- diamond cubic Si, interstitial Ru atom (Ru_i), charge -1, spin 1/2, about D2d symmetry, nucleus: Ru with 10 Si at 2.44 to 2.73 Å, part of the defect and with the most spin: DD-PBE0 on HSE06 geometries (remark: transition-metal guests' couplings missed their lab check; the orbital term is left out, and may be large) ¹⁰¹Ru Fermi-contact hyperfine parameter 41.6 MHz, ¹⁰¹Ru anisotropic hyperfine constant b (A∥ = a + 2b) 14.6 MHz
- B4 ZnO, Ru atom occupying a Zn lattice site (Ru_Zn), charge +3, spin 1/2, about Cs symmetry, nucleus: Ru with 5 O at 1.77 to 2.08 Å, part of the defect and with the most spin: PBEsol on HSE06 geometries (remark: transition-metal guests' couplings missed their lab check; the orbital term is left out, and may be large) ¹⁰¹Ru Fermi-contact hyperfine parameter 42.8 MHz, ¹⁰¹Ru anisotropic hyperfine constant b (A∥ = a + 2b) 29.2 MHz
- monoclinic HfO2 (P21/c), Ru on Hf's site, charge +2, spin 1, about C1 symmetry, nucleus: Ru with 7 O at 1.85 to 2.13 Å, part of the defect and with the most spin: DD-PBE0 on HSE06 geometries (remark: transition-metal guests' couplings missed their lab check; the orbital term is left out, and may be large) ¹⁰¹Ru Fermi-contact hyperfine parameter 65.3 MHz, ¹⁰¹Ru anisotropic hyperfine constant b (A∥ = a + 2b) -8.98 MHz